First-principles data

ordered Ga₀.₈Al₀.₂N in C2/m, #12
functional: DFT-PBE
remark: doubtful
effective mass of electrons: 0.26 m₀